| formula | space group | system | functional | remark | result |
|---|---|---|---|---|---|
| Zr<sub>3</sub>O | #167 | r2SCAN-optimized geometry | r2SCAN + spin-orbit coupling | - | ballistic conductance per area (across the (0001) plane) 0.296 ×10¹⁵ S/m²; ballistic conductance per area (across the (10-10) plane) 0.169 ×10¹⁵ S/m²; ballistic conductance per area (across the (11-20) plane) 0.168 ×10¹⁵ S/m²; ballistic conductance per area (across the (10-11) plane) 0.186 ×10¹⁵ S/m² |
| amorphous HfO2 with 6.7 OH per nm² | - | methoxo(methyl)bis(methylcyclopentadienyl)hafnium adsorbed on a full inhibitor layer of (dimethylamino)trimethylsilane (bound by SiMe3(NMe2) + H* → SiC3H9* + C2H7N; 2.5 per nm²), 1.19 nm² cell | transition-state theory on optB88-vdW//r2SCAN+rVV10 | not checked against measurements; one patch of a glass that a learned potential made; with estimated vibrations | Arrhenius activation energy of molecular desorption (250 °C) 0.97 eV; log10 of the rate constant of molecular desorption in s⁻¹ (150 °C) 7.1; log10 of the rate constant of molecular desorption in s⁻¹ (250 °C) 9.4; log10 of the rate constant of molecular desorption in s⁻¹ (350 °C) 10.9 |
| amorphous In-Ga-Zn-O (In:Ga:Zn = 1:2:1) | - | Ga atom (bonded to 5 O at 1.85 to 2.08 Å), quenched sample no. 1, free of defects | r2SCAN with semicore states | such values missed their lab check; a learned potential made the glass | quadrupole coupling C_Q of ⁷¹Ga -24.6 MHz |
| gaseous SnCl3(OAc) | - | name: (acetato)trichlorotin | B2GP-PLYP-D3(BJ)//ωB97X-D3(BJ) | not checked against measurements | vertical ionization energy 11.47 eV; adiabatic ionization energy (the cation is rearranged) 10.31 eV; vertical electron affinity 0.89 eV; adiabatic electron affinity 2.27 eV; anion vertical detachment energy 3.67 eV |
| gas-phase reaction Ti(OMe)3(OiPr) → Ti(OH)(OMe)3 + propene | - | - | ωB97M-V//PBE0-D3(BJ) | not checked against measurements | reaction enthalpy at 298 K 69.4 kJ/mol; Gibbs energy of reaction at 298 K and 1 bar 15 kJ/mol; Gibbs energy of reaction at 500 K and 1 bar -24 kJ/mol; Gibbs energy of reaction at 700 K and 1 bar -64 kJ/mol |
| bare Cu(111) slab | - | Cr atom (in C5CrO5; bonded to 5 C, and to 2 Cu of the surface) of reacted Cr(CO)6 (split into C5CrO5 (on Cu) and CO (on Cu)), areal coverage of 1.14 per square nanometer | RPBE ΔSCF on r2SCAN+rVV10 geometries | not checked against measurements; other products may be lower; less sure for a transition metal in a compound | core-level Cr 2p3/2 binding-energy shift (relative to Cr bonded to 6 C in gaseous Cr(CO)6, after adding the adsorbate-free surface's work function) -2.60 eV |
| low-cristobalite SiO<sub>2</sub> (101) facet terminated by single silanols at 4.9/nm² | - | Sn atom (in Cl3H2HfO3Sn; bonded to 3 O, and to 2 O of the surface) of the adsorbed product of the step Sn-O-H* + HfCl4 → Sn-O-HfCl3* + HCl (earlier: SnCl4 binds at O-H and loses Cl as HCl, then H2O replaces the grafted group's Cl with OH, releasing HCl (three times)), areal coverage of 0.61 per square nanometer | PBEsol ΔSCF on r2SCAN+rVV10 geometries | its lab check passed, but had no case like this; its calibration, in a metal, may not carry over; the product may have lower forms | core-level Sn 3d5/2 binding energy (from the vacuum level of the adsorbate-free surface, calibrated to one measured line) 493.52 eV |
| pristine α-Al<sub>2</sub>O<sub>3</sub>(0001) | - | ordered monolayer of the thiol C11H24OS (R-SH → RS* + H*, R = 11-hydroxyundecyl, H* on a surface anion) | BEEF-vdW on rev-vdW-DF2 geometries | not checked against measurements; a small difference, which magnifies errors | reaction energy per added molecule (on going from 2.56 to 3.41 per nm², negative if favourable) -2.9 eV; reaction energy per added molecule (on going from 3.41 to 5.11 per nm², negative if favourable) -1.7 eV |
| amorphous In-Ga-O with In:Ga = 1:1 | - | O atom (bonded to 2 In and 1 Ga; 1.73 Å from the defect) at interstitial H (charge +1; as a hydroxyl; nearest metals In at 2.7 Å, Ga at 2.7 Å, In at 2.7 Å, Ga at 2.8 Å and In at 2.9 Å) | r2SCAN | not checked against measurements; a learned potential made the glass; includes a lasting rearrangement of the glass; without the cell's charged background, about 0.2 eV higher per unit of positive charge; with the core hole its sign may differ | initial-state O 1s binding-energy shift (relative to its element's mean in the defect-free film) -0.01 eV; initial-state O 1s binding-energy shift (relative to the same atom without the defect) 0.28 eV |
| a-Ta<sub>2</sub>O<sub>5</sub> with an OH site density of 4.7 sites/nm² | - | reaction O-H* + HfI4 → O-HfI3* + HI, A = 1.27 nm² per cell | r2SCAN+rVV10 | this method missed its lab check on barriers; one patch of a glass that a learned potential made; the slab has a lower form | transition-state energy (relative to the separated reactants) -1.79 eV |
| H interstitial near the amorphous Al<sub>2</sub>O<sub>3</sub>/amorphous SiO<sub>2</sub> interface | - | distance to interface 2 = 2.5 Å, in a-Al<sub>2</sub>O<sub>3</sub>, CN(O) = 1 at q = +1, CN(Al) = 2 at q = -1, E<sub>F</sub> - E<sub>VBM</sub>(a-Al<sub>2</sub>O<sub>3</sub>) = 0, μ referenced to H<sub>2</sub> molecules | HSE06 | one site in one model; not checked against measurements | formation energy (charge 0) 2.46 eV; formation energy (charge -1) 4.55 eV |
| Al-adatom-stabilized clean AlN(000-1)-(2×2) surface | - | reaction Ga(C2H5)3(g) → Ga(C2H5)2* + C2H5* (dissociative adsorption; Ga(C2H5)2 goes to the N rest atom and C2H5 to the Al adatom) at an adatom and the nearest rest atom (bare Al and bare N), A = 1.00 nm² per surface cell | rev-vdW-DF2//r2SCAN+rVV10 | r2SCAN+rVV10 missed its lab check on barriers | activation barrier (from the adsorbed state) 0.06 eV; transition-state energy (relative to the separated reactants) -2.47 eV; reverse barrier 1.03 eV |